Simulation summary

Task: estimate the HISS result for a Ge vacancy near the interface of SiO2 on Si0.5Ge0.5(001) strained to Si (4.9 Å into the Si0.5Ge0.5 from interface 1, at a site bonded to 2 Ge + 2 Si) (remark: one site in one model; one charge is only metastable; the same calculation in HSE06 missed its lab check).
Answer: transition level above valence band of Si0.5Ge0.5 (+1/0) -0.08 eV